Simulation summary

- Al3Ni2 (No. 164), vacancy-mediated copper diffusion, occupying the Ni lattice site, associated with a missing Ni atom: r2SCAN Bader charge of Cu (at the transition state) -2.17 e, magnetic moment of Cu (at the transition state) 0 μB, relaxation volume (at the transition state) 7.0 Å³, shortest Cu-Al distance (at the transition state) 2.40 Å, shortest Cu-Ni distance (at the transition state) 2.67 Å